Simulation summary

- argutite (GeO2), N dopant on an O site adjacent to a Si dopant on a Ge site (N(O)–Si(Ge)), charge 0, spin 1/2, about C2v symmetry, nucleus: Ge with 5 O at 1.88 to 1.92 Å and 1 N at 1.93 Å, 1.93 Å from the atom with the most spin, mean of 2 alike: PBEsol on HSE06 geometries CQ(⁷³Ge) 29.6 MHz, net unpaired spin inside the atomic Voronoi polyhedron -0.005 electrons